| Compound | Case | Theory | Remark | Result |
|---|---|---|---|---|
| slab model of the orthorhombic Pca21 ZrO2 (011) surface (free-standing, 8 cation layers) | bulk P ∥ c, clean slab | HSE06 on r2SCAN+rVV10 geometries | this method missed its lab check; it may have no barrier to the lower form; only metastable; the k-mesh can miss a band edge | bulk-referenced ionization potential of the positively polarized surface 5.96 eV; ionisation potential from the bulk valence band maximum at the negatively polarised face 7.81 eV |
| free-standing (001) slab of antipolar orthorhombic (Pbca) ZrO2 with 6 cation layers | 10.1 × 5.3 × 5.1 Å cell setting, bare surfaces, 2 Zr replaced by Al in the 2nd cation layer and 1 O removed from the slab per 53 Å² cell | r2SCAN+rVV10 | not checked against measurements; includes a lasting rearrangement of the host; the k-mesh can miss a band edge | dopant-side surface ionization potential 8.04 eV; ionization energy at the surface far from the dopants 6.95 eV; electron affinity (EA) at the face closest to the dopants 4.19 eV; surface electron affinity on the side of the slab furthest from the dopant atoms 3.10 eV; theoretical bandgap energy (counting any surface states) 3.85 eV |
| T-phase (P42/nmc) HfO2 (101) film with 6 layers of metal ions and vacuum on both sides | indexed on a 3.6 × 3.6 × 5.2 Å cell, with 2 H2O taken up on each face, doped with 1 Al for Hf and 1 interstitial H per 45 Å² cell, dopants in the outermost cation layer at the face with the lower vacuum level before doping | r2SCAN+rVV10 | not checked against measurements; the doped film is only metastable; sensitive to the arrangement of H; the k-mesh can miss a band edge | IE at the face with the higher vacuum level in the undoped film 6.88 eV; IE at the face with the lower vacuum level in the undoped film 6.54 eV; χ at the face whose vacuum level was higher before doping 1.97 eV; electron affinity at the face with the lower vacuum level before doping 1.63 eV; theoretical bandgap energy (counting any surface states) 4.91 eV |
| slab model of the orthorhombic Pca21 Hf0.5Zr0.5O2 (001) surface (free-standing, 6 cation layers) | P along c, Hf/Zr alternating planes, 1×2, +P face capped with 2 OH⁻ and −P face with 2 H⁺, 1×Ba_Hf and 1×V_O per 53 Å² cell, dopants in the centre layers | r2SCAN+rVV10 | not checked against measurements; sensitive to the arrangement of H; the k-mesh can miss a band edge | ionization potential E_vac − E_VBM at the positively polarized surface 6.46 eV; IE of the P⁻ face 5.92 eV; electron affinity (EA) on the face with positive polarisation charge 2.50 eV; electron affinity (negative polarization face) 1.96 eV; theoretical bandgap energy (counting any surface states) 3.96 eV |
| free-standing wurtzite (P6_3mc) ZnO(0001) slab with 6 cation layers | 2×2 periodicity, ion pairs adsorbed at 4 per 36 Å², NH2⁻ on the positive side and H⁺ on the negative side | r2SCAN+rVV10 | the same calculation in HSE06 missed its lab check; some molecules are loosely bound and turn easily; sensitive to the arrangement of H; the k-mesh can miss a band edge | bulk-referenced ionization potential of the positively polarized surface 4.10 eV; ionisation potential from the bulk valence band maximum at the negatively polarised face 4.21 eV |
| a free-standing (100) film of 6 cation layers cut from polar orthorhombic (Pca21) HfO2 | polar axis c, with 2 NH3 taken up on each face per 25 Å² cell | r2SCAN+rVV10 | the same calculation in HSE06 missed its lab check; it may have no barrier to the lower form; sensitive to the arrangement of H; only metastable; the k-mesh can miss a band edge | bulk-referenced ionization potential (average of the two surfaces) 4.27 eV |
| a free-standing (110) film of 10 cation layers cut from rock salt (Fm-3m) AlN | 2×2 cell, with 2 HF taken up on each face per 46 Å² cell | r2SCAN+rVV10 | not checked against measurements; sensitive to the arrangement of H; the k-mesh can miss a band edge | ionisation potential averaged over the two faces 5.01 eV; average electron affinity (EA) of the top and bottom surfaces 2.26 eV; theoretical bandgap energy (counting any surface states) 2.75 eV |
| a free-standing (011) film of 8 cation layers cut from polar orthorhombic (Pca21) Hf0.5Zr0.5O2 | polar axis c, Hf and Zr in alternate planes, with 3 HCl taken up on each face per 37 Å² cell | r2SCAN+rVV10 | the same calculation in HSE06 missed its lab check; it may have no barrier to the lower form; some molecules are loosely bound and turn easily; sensitive to the arrangement of H; only metastable; the k-mesh can miss a band edge | ionisation potential from the bulk valence band maximum at the negatively polarised face 8.45 eV |
| a free-standing (100) film of 6 cation layers cut from polar orthorhombic (Pca21) ZrO2 | polar axis c, 1×2 cell, bare, doped with 1 Ca for Zr and 1 O vacancy per 51 Å² cell, dopants in the middle layers | r2SCAN+rVV10 | not checked against measurements; the doped film is only metastable; the k-mesh can miss a band edge | surface ionization potential on the side where the vacuum level lies higher 7.58 eV; ionisation energy I measured to the lower of the slab's two vacuum levels 7.19 eV; electron affinity χ on the side with the higher vacuum level 3.93 eV; electron affinity relative to the lower of the film's two vacuum levels 3.54 eV; theoretical bandgap energy (counting any surface states) 3.65 eV |
| T-phase (P42/nmc) Hf0.5Zr0.5O2 (101) film with 6 layers of metal ions and vacuum on both sides | indexed on a 3.6 × 3.6 × 5.2 Å cell, Hf and Zr in alternate planes, 1×2 cell, bare, doped with 2 Y for Hf and 1 O vacancy per 90 Å² cell, dopants in the outermost cation layer at the face with the lower vacuum level before doping | r2SCAN+rVV10 | not checked against measurements; the doped film is only metastable; the k-mesh can miss a band edge | IE at the face with the higher vacuum level in the undoped film 7.30 eV; IE at the face with the lower vacuum level in the undoped film 6.89 eV; χ at the face whose vacuum level was higher before doping 2.71 eV; electron affinity at the face with the lower vacuum level before doping 2.30 eV; theoretical bandgap energy (counting any surface states) 4.59 eV |
| unsupported (110) slab of rutile SnO2 (space group P42/mnm) containing 6 cation layers | p(2×1), clean surfaces, 1 Ti on Sn sites per 43 Å², dopants one cation layer below the surface | r2SCAN+rVV10 | not checked against measurements; the k-mesh can miss a band edge | dopant-side surface ionization potential 7.83 eV; ionization energy at the surface far from the dopants 7.67 eV; electron affinity (EA) at the face closest to the dopants 6.50 eV; surface electron affinity on the side of the slab furthest from the dopant atoms 6.34 eV; theoretical bandgap energy (counting any surface states) 1.33 eV |
| free-standing (001) slab of antipolar orthorhombic (Pbca) HfO2 with 6 cation layers | Miller indices referred to a 10.0 × 5.2 × 5.0 Å cell, clean surfaces, 2 Y substituting for Hf and 1 O vacancy per 52 Å² cell, dopants in the central layers | r2SCAN+rVV10 | not checked against measurements; the k-mesh can miss a band edge | surface ionization potential on the side where the vacuum level lies higher 7.08 eV; ionisation energy I measured to the lower of the slab's two vacuum levels 5.89 eV; electron affinity χ on the side with the higher vacuum level 3.40 eV; electron affinity relative to the lower of the film's two vacuum levels 2.21 eV; theoretical bandgap energy (counting any surface states) 3.68 eV |
| unsupported (110) slab of rutile SnO2 (space group P42/mnm) containing 6 cation layers | 2×1, bare film, 2 substitutional N on O sites and 1 O vacancy in each 43 Å² cell, dopants in the surface-most cation layer | one-shot HSE06 on r2SCAN+rVV10 orbitals and geometries | not checked against measurements; the k-mesh can miss a band edge | dopant-side surface ionization potential 7.29 eV; ionization energy at the surface far from the dopants 7.78 eV; electron affinity (EA) at the face closest to the dopants 5.79 eV; surface electron affinity on the side of the slab furthest from the dopant atoms 6.27 eV; theoretical bandgap energy (counting any surface states) 1.51 eV |
| slab model of the orthorhombic Pca21 HfO2 (001) surface (free-standing, 6 cation layers) | polar axis [001], 1×2 slab with 2 OH⁻ added to the positively poled face and 2 H⁺ to the negatively poled face, 1 Hf replaced by Ca and 1 O removed per 52 Å² cell, Ca in the outermost cation layer of the negatively poled face | r2SCAN+rVV10 | not checked against measurements; sensitive to the arrangement of H; the k-mesh can miss a band edge | IE of the P⁻ face 6.60 eV; electron affinity (negative polarization face) 2.25 eV |
| free-standing (001) slab of antipolar orthorhombic (Pbca) Hf0.5Zr0.5O2 with 6 cation layers | indexed on a 10.0 × 5.2 × 5.1 Å cell, Hf and Zr in alternate planes, bare, doped with 1 Si for Hf per 53 Å² cell, dopants in the outermost cation layer | one-shot HSE06 on r2SCAN+rVV10 orbitals and geometries | not checked against measurements; the k-mesh can miss a band edge | dopant-side surface ionization potential 7.99 eV; ionization energy at the surface far from the dopants 7.83 eV; electron affinity (EA) at the face closest to the dopants 2.87 eV; surface electron affinity on the side of the slab furthest from the dopant atoms 2.71 eV; theoretical bandgap energy (counting any surface states) 5.12 eV |
| m-ZrO2 (111) slab in vacuum (P21/c, 6 cation layers) | unpassivated, 49 Å² surface cell containing 1 Sr_Zr and 1 oxygen vacancy, dopants mid-slab | r2SCAN+rVV10 | not checked against measurements; the k-mesh can miss a band edge | surface ionization potential on the side where the vacuum level lies higher 7.09 eV; ionisation energy I measured to the lower of the slab's two vacuum levels 6.78 eV; electron affinity χ on the side with the higher vacuum level 3.18 eV; electron affinity relative to the lower of the film's two vacuum levels 2.87 eV; theoretical bandgap energy (counting any surface states) 3.91 eV |
| free-standing wurtzite (P6_3mc) GaN(10-10) slab with 6 cation layers | unpassivated slab, 2×1 in-plane supercell, 1 Sc in place of Ga per 33 Å², dopants in the outermost cation plane | r2SCAN+rVV10 | not checked against measurements; the k-mesh can miss a band edge | dopant-side surface ionization potential 4.21 eV; ionization energy at the surface far from the dopants 5.93 eV; electron affinity (EA) at the face closest to the dopants 2.30 eV; surface electron affinity on the side of the slab furthest from the dopant atoms 4.02 eV; theoretical bandgap energy (counting any surface states) 1.91 eV |
| a free-standing (001) film of 6 cation layers cut from polar orthorhombic (Pca21) Hf0.5Zr0.5O2 | polar axis c, Hf and Zr in alternate planes, 1×2 cell, with 2 × (OH⁻ added on the positive face and H⁺ added on the negative face), doped with 2 Sm for Hf and 1 O vacancy per 53 Å² cell, dopants in the outermost cation layer at the polarization's negative face | r2SCAN+rVV10 | not checked against measurements; includes a lasting rearrangement of the host; sensitive to the arrangement of H; the k-mesh can miss a band edge; 4f levels left out | ionization potential E_vac − E_VBM at the positively polarized surface 6.78 eV; IE of the P⁻ face 6.54 eV; electron affinity (EA) on the face with positive polarisation charge 2.64 eV; electron affinity (negative polarization face) 2.40 eV; theoretical bandgap energy (counting any surface states) 4.14 eV |